Calculated properties

low-cristobalite SiO2 (101) facet terminated by single silanols at 4.9/nm², O atom (in C2H6AlO3; bonded to O and C; accepting an H bond from O) of the adsorbed product of the step O-AlMe2* + O3 → O-AlMe(CH2-OOOH)* (earlier: AlMe3 monomer binds at O-H and loses Me as CH4), coverage = 0.61/nm2
functional: r2SCAN ΔSCF on r2SCAN+rVV10 geometries
remark: not checked against measurements; the product may have lower forms
O 1s binding energy shift relative to O bonded to O in gas-phase O3: -2.59 eV
initial-state part of the O 1s XPS chemical shift relative to oxygen bonded to one neighboring oxygen in O3 vapor: -1.00 eV
final-state contribution to the O 1s core-level shift relative to O bonded to O in gas-phase O3: -1.59 eV

(100) surface of antipolar orthorhombic (Pbca) Hf0.5Zr0.5O2, long axis a, with water at a chemical potential of -1.0 eV from a free molecule's energy at 0 K, lowest termination found
functional: r2SCAN+rVV10
remark: not checked against measurements
water coverage: 7.5 H2O per nm²

(O2)_i in amorphous In–Ga–Zn–O (In:Ga:Zn = 5:1:3), at a site beside a void where it rests at charge -1 as a superoxide ion, with O bonded to In at 2.46 Å, and O bonded to Zn at 2.09 Å, Zn at 2.16 Å, Fermi level at the conduction band minimum, against O2 gas
functional: r2SCAN
remark: a learned potential made the glass; not checked against measurements, and a related check on crystals missed; without dispersion; one site in one model
formation energy in charge state -1: 0.18 eV
formation energy in charge state -2: 0.11 eV

bare Co(0001), C atom (bonded to 3 H and C) of intact adsorbed MeCHO, coverage 1.19 per nm²
functional: r2SCAN on r2SCAN+rVV10 geometries
Bader effective charge of carbon in the ground state: 0.00 e
Bader atomic charge q(C) in the core-hole final state, hole charge counted: -1.12 e
change in adsorbate Bader electron population from the ground state to the core-hole state (overestimates electron transfer): 0.59

bare ruthenium(0001), reaction Ta(NMe2)5 → Ta(NMe2)4* + NMe2* (Ta(NMe2)5 = pentakis(dimethylamido)tantalum) at a full inhibitor layer of acetylacetone (enol) (bound by Hacac → C5H7O2* + ½ H2; 2.5 per nm²), less one molecule per cell,, 1.57 nm² of surface per supercell
functional: r2SCAN+rVV10
remark: not checked against measurements
ΔE‡ relative to the separated reactants: 1.64 eV
Ea from the adsorbed state: 2.81 eV
TS energy on the inhibited surface relative to that on the uninhibited surface, each at its best site: 3.96 eV

gaseous Ir(C4H6)⁻, singlet, anion of: (butadiene)iridium
functional: PBE0-D3(BJ)//ωB97X-D3(BJ)
triplet energy relative to the singlet (without ZPE): 0.27 eV

gaseous ZnH(NHtBu)⁺, doublet, cation of: (tert-butylamido)hydridozinc
functional: ωB97X-D3(BJ)
Hirshfeld partial charge on zinc: 0.60 e
partial charge (Hirshfeld) of the lone H on central Zn: -0.09 e
Hirshfeld charge on the tert-butylamido ligand: 0.49 e
Hirshfeld spin on Zn: 0.05
Hirshfeld Nα − Nβ for the terminal H on the central Zn: -0.01
Hirshfeld spin population on the tert-butylamido ligand: 0.96

HF* dissociation to F* and H* on γ-TiAl(110) with Al termination
functional: harmonic transition-state theory on RPBE//rev-vdW-DF2
log₁₀ of the forward rate constant kf (s⁻¹) at 200 °C: 9.0
log₁₀ of the forward rate constant kf (s⁻¹) at 300 °C: 9.4
log₁₀ of the forward rate constant kf (s⁻¹) at 400 °C: 9.7
300 °C reverse rate constant per site at unit coverages, log10(k/s⁻¹): -1.8
log10 of the reactive sticking coefficient at 300 °C: -3.1

F interstitial in amorphous In-Ga-Zn-O (In:Ga:Zn = 2:3:1), site occupied as fluoride at defect charge -1, F shared by two In cations 2.09 and 2.23 Å away, electron chemical potential at the CBM, ½F2 reference state
functional: HSE06
remark: a learned potential made the glass; not checked against measurements; one site in one model
formation energy in charge state -1: -3.47 eV

AsGa (No. 216), carbon on the arsenic sublattice at the As-core 90° Shockley partial dislocation, Burgers vector 1/6⟨112⟩, line along ⟨110⟩, glide plane (111), core structure: glide set, with the double-period reconstruction, one defect per 16.0 Å of line
functional: r2SCAN
remark: this method missed its lab check in Si; includes the potential of a charged line, which depends on the cell
Eb to the dislocation (q = -1, Eb > 0 attractive): 0.84 eV

pristine (100) surface of TiN, reaction Mo(cht)(CO)3 → C10H7MoO3* + H* (by C-H scission, on the surface's metal atoms; Mo(cht)(CO)3 = tricarbonyl(cycloheptatriene)molybdenum) at a full inhibitor layer of butanal (bound by butanal → C4H7O* + ½ H2; 5.6 per nm²), at a gas pressure of 10 Pa, in a 1.78 nm² simulation cell
functional: transition-state theory on rev-vdW-DF2//r2SCAN+rVV10
remark: not checked against measurements; a higher saddle may lie on the way; a product has no bond to the surface, and might desorb; its electronic state is in doubt; with estimated vibrations
log10(net TOF / s⁻¹) at 150 °C, without competing reactions: -45.7
log10(net TOF / s⁻¹) at 250 °C, without competing reactions: -37.6
log10(net TOF / s⁻¹) at 350 °C, without competing reactions: -32.0

bare Cu(111), reaction [C5HF6O2]* + Hf(NMe2)4 → NMe2* + [C5HF6O2]Hf(NMe2)3* (Hf(NMe2)4 = tetrakis(dimethylamido)hafnium) at a full inhibitor layer of hexafluoroacetylacetone (enol) (bound by Hhfac → C5HO2F6* + ½ H2; 2.7 per nm²), 1.48 nm² cell
functional: rev-vdW-DF2//r2SCAN+rVV10
remark: not checked against measurements; a surface atom is drawn up, over an unknown barrier
adsorbed-product state energy with respect to the isolated reactants: 0.19 eV

amorphous indium-gallium oxide (1:1 In:Ga), O atom (bonded to 3 Ga; 2.58 Å from the defect) at an O vacancy (charge 0; the missing O was bonded to 1 In and 2 Ga; nearest metals Ga at 1.6 Å, In at 1.6 Å, Ga at 2.7 Å, Ga at 3.0 Å and In at 3.2 Å)
functional: HSE06 on r2SCAN geometries
remark: such values missed their lab check; a learned potential made the glass
¹⁷O NMR quadrupolar coupling parameter C_Q: 4.91 MHz

hydroxylated β-Ga2O3(010), with 5.8 terminal OH and 5.8 bridging OH per nm², surface Ga atom (bonded to 5 O, and to O of the adsorbate; 1.8 Å below the adsorbate-free surface's top heavy atom) beside the adsorbed product of the step O-H* + MoO2Cl2 → O-MoO2Cl* + HCl, coverage 0.73 per nm²
functional: r2SCAN ΔSCF on r2SCAN+rVV10 geometries
remark: its lab check passed, but had no case like this; its calibration, in a metal, may not carry over; the product may have lower forms
Ga 2p3/2 XPS binding energy referred to the vacuum level of the surface before adsorption and calibrated to a single measured peak: 1122.51 eV

CH2NH on Si-terminated Mo5Si3(110)
functional: rev-vdW-DF2
remark: this method missed its lab check on binding energies
Gibbs adsorption energy within the harmonic approximation at 200 °C and 10 Pa: -0.86 eV
Gibbs adsorption energy within the harmonic approximation at 300 °C and 10 Pa: -0.58 eV
Gibbs adsorption energy within the harmonic approximation at 400 °C and 10 Pa: -0.30 eV

cleavage of hydrogen from surface-bound Si3H8, with SiH3SiHSiH3 and H both staying adsorbed, on NiSi2(111) terminated by silicon
functional: harmonic transition-state theory on RPBE//rev-vdW-DF2
300 °C reverse rate constant per site at unit coverages, log10(k/s⁻¹): 1.6
log10 of the reactive sticking coefficient at 300 °C: -11.7

Mo (Im-3m), in compression along [100], other stresses relaxed
functional: r2SCAN
energy increase ΔE over the unstrained state at 0.8% compressive strain: 1.3 meV/atom
energy increase ΔE over the unstrained state at 2% compressive strain: 8.3 meV/atom
energy increase ΔE over the unstrained state at 4% compressive strain: 34.6 meV/atom
energy increase ΔE over the unstrained state at 6% compressive strain: 80.4 meV/atom
energy increase ΔE over the unstrained state at 8% compressive strain: 146.0 meV/atom
energy increase ΔE over the unstrained state at 10% compressive strain: 227.6 meV/atom

Si(111), with one H on each top Si atom, etch step (*Si)GeH(OH)2 + H2O(g) → *SiH + GeH(OH)3(g) (H2O breaking the last Ge-Si back bond), 1.15 nm² cell
functional: transition-state theory on HSE06-D3(BJ)//r2SCAN+rVV10
remark: r2SCAN+rVV10 missed its lab check on barriers
log10(rate/s⁻¹) per free site, from the gas at 1 Torr and 25 °C: -21.8
log10(rate/s⁻¹) per free site, from the gas at 1 Torr and 250 °C: -11.6
log10(rate/s⁻¹) per free site, from the gas at 1 Torr and 600 °C: -6.1
log10 of the first-order rate constant in s⁻¹ for reaction of the adsorbed reactant at 25 °C: -16.6
log10 of the first-order rate constant in s⁻¹ for reaction of the adsorbed reactant at 250 °C: -4.2
log10 of the first-order rate constant in s⁻¹ for reaction of the adsorbed reactant at 600 °C: 2.3

Ga5Mg2 (No. 139), relaxed using the r2SCAN functional
functional: r2SCAN + Boltzmann transport with a constant relaxation time
remark: this method missed its lab check on Hall coefficients for a constant mean free path; a component's sign depends on the scattering that is assumed
ordinary RH at 295 K (H ∥ a, low-field limit, negative if electron-like): 5.53 ×10⁻¹⁰ m³/C
295 K low-field ordinary Hall coefficient (B along c, electrons negative, holes positive): 1.49 ×10⁻¹⁰ m³/C
directionally averaged low-field Hall coefficient R0 at T = 295 K: 4.18 ×10⁻¹⁰ m³/C

the aqueous cleavage of the Si-O bond of Si(C2H5)(OH)2-OSiH3 (a cluster model of a low-k film or a silane's monolayer) by HF, 3 further explicit waters, etchant at 1 mol/L, associative path
functional: PBE0-D3(BJ)/SMD//B3LYP-D4
remark: this method missed its lab check
Gibbs free energy of activation ΔG‡ at 25 °C for the greatest climb from the reactants or any previously reached minimum: 69.1 kJ mol⁻¹
common logarithm of the transition-state theory (TST) rate per bond per second in 1 molar etchant at 25 °C: 0.7

disordered RuO2 layer on Ru(0001), with 3.8 OH per nm² (a model of ruthenium's native oxide), reaction Ru(tmm)(CO)3 → Ru(tmm)(CO)2* + CO (Ru(tmm)(CO)3 = tricarbonyl(trimethylenemethane)ruthenium) at a full inhibitor layer of bis(dimethylamino)dimethylsilane (bound by SiMe2(NMe2)2 + H* → SiC4H12N* + C2H7N; 1.9 per nm²), less one molecule per cell,, 1.57 nm² of surface per supercell
functional: rev-vdW-DF2//r2SCAN+rVV10
remark: not checked against measurements; an unconfirmed saddle; its electronic state is in doubt; one patch of a glass that a learned potential made
ΔE‡ relative to the separated reactants: 0.88 eV
Ea from the adsorbed state: 1.56 eV
TS energy on the inhibited surface relative to that on the uninhibited surface, each at its best site: 0.29 eV

native cobalt oxide, modelled as wurtzite CoO(0001) with 5.7 bridging OH/nm², reaction RuCp2 → C10H9Ru* + H* (by C-H scission, and then H2O leaves to the gas, taking the surface's OH with it; RuCp2 = bis(cyclopentadienyl)ruthenium), 1.40 nm² of surface per supercell
functional: rev-vdW-DF2//r2SCAN+rVV10
remark: r2SCAN+rVV10 missed its lab check on barriers; a higher saddle may lie on the way; an unconfirmed saddle; this method nearly closes the oxide's gap
Ea from the adsorbed state: 0.67 eV
ΔE‡ relative to the separated reactants: 0.11 eV

reaction of adsorbed CH3OH with adsorbed F to give adsorbed CH3O and adsorbed HF on Ir(111) pre-covered with 11.6 F atoms per nm², slab area 1.03 × 10⁻¹⁴ cm² per cell
functional: RPBE//rev-vdW-DF2
remark: only an estimate, as no saddle converged
transition-state energy relative to the separately adsorbed reactants: 0.58 eV
change in apparent activation energy relative to the clean surface, both measured from the gas phase: -0.27 eV

β-Si3N4(0001) with mixed NH2 (6.0 per nm²) and NH (6.0 per nm²) termination, reaction N-H* + SiMe3(NC4H8) → N-SiMe3* + pyrrolidine (first ligand exchange), slab model with a 1.50 nm² lateral cell
functional: ωB97M-V//r2SCAN+rVV10
remark: r2SCAN+rVV10 missed its lab check on barriers
activation barrier from the adsorbed state: 1.71 eV
ΔETS with reactants at infinite separation as reference: 1.01 eV
reverse reaction barrier relative to the adsorbed product state: 1.76 eV
energetic span δE, max(Ej − Ei) with state j after state i, desorption included: 1.71 eV

Rh(CH2CHCH2)* dissociation to Rh(CH2CHCH)* + H* at the (111) surface of rhodium
functional: harmonic transition-state theory on RPBE//rev-vdW-DF2
log₁₀ of the forward rate constant kf (s⁻¹) at 200 °C: 2.2
log₁₀ of the forward rate constant kf (s⁻¹) at 300 °C: 3.9
log₁₀ of the forward rate constant kf (s⁻¹) at 400 °C: 5.1
300 °C reverse rate constant per site at unit coverages, log10(k/s⁻¹): 6.5

hydroxylated m-ZrO2(-111) at a bridging OH coverage of 4.5 nm⁻², C atom (in C2H5S; bonded to 3 H and C) of the adsorbed product of the step OH* + EtSH → SEt* + H2O, coverage = 0.75/nm2
functional: PBEsol ΔSCF on r2SCAN+rVV10 geometries
remark: not checked against measurements; the product may have lower forms
C 1s binding energy shift relative to C bonded to 3 H and C in gas-phase ethanethiol: -1.72 eV

gas-phase reaction Sb(SiMe3)Cl2 → SbCl2 + SiMe3
functional: a collision-limit estimate on CCSD(T)//PBE0-D3(BJ)
remark: not checked against measurements
log10(k∞,max/s⁻¹) at 200 °C: -8.4
log10(k∞,max/s⁻¹) at 300 °C: -3.6
log10(k∞,max/s⁻¹) at 400 °C: -0.2

interstitial H at the coincidence interface of B20 CoSi(001) with TiN(001), most favourable interstitial site, a single solute atom per 0.77 nm², 4:9 in-plane cell ratio, misoriented by 0°, TiN strained -2.4%/-2.4%
functional: r2SCAN
remark: not checked against measurements; an idealized interface, with no sites tried inside the TiN; the host has moments that may be an artifact; the interface was relaxed in a higher electronic state
segregation energy, E_seg, with the solute at an interstitial site in bulk CoSi as reference (negative for attraction): -0.74 eV

isolated neutral Mg–Se atom pair, most stable electronic state found
functional: scalar-relativistic r2SCAN
E_HOMO at R = 0.5 Å: -4.91 eV
E_HOMO at R = 0.6 Å: -5.67 eV
E_HOMO at R = 0.7 Å: -5.76 eV
E_HOMO at R = 0.8 Å: -5.83 eV
E_HOMO at R = 0.9 Å: -5.82 eV
E_HOMO at R = 1 Å: -5.78 eV

pristine (111) face of Cu2O, ordered monolayer of the thiol C4H10S (R-SH → RS* + H*, R = butyl, H* on a surface anion), 4.84 molecules/nm², 3 per cell
functional: r2SCAN+rVV10 on rev-vdW-DF2 geometries
remark: this kind of calculation missed its lab check; such changes were mostly too negative; a non-stoichiometric surface may be more stable; the molecules pull a cation off the surface, and may etch it
work function change upon coating (vacuum level shift, no band bending): -1.06 eV

gaseous HfCp(OH)⁻, doublet, anion of: (cyclopentadienyl)(hydroxo)hafnium
functional: ωB97X-D3(BJ)
shortest Hf–C bond length (central atom to ligand): 2.473 Å
longest centre–ligand distance r_max(Hf–C): 2.613 Å
internuclear separation R(Hf–O): 1.951 Å
Cp(centroid)–Hf–O angle: 177 °

an O vacancy near the interface of amorphous HfO2 on amorphous InGa3Zn2O8, 0.9 Å into the amorphous HfO2 from interface 2, at a site bonded to 2 Hf + 1 Zn, Fermi level at the VBM of amorphous InGa3Zn2O8, against O2 molecules
functional: r2SCAN
remark: one site in one model; not converged with the cell's size; not checked against measurements
defect formation energy in charge state 0: 4.89 eV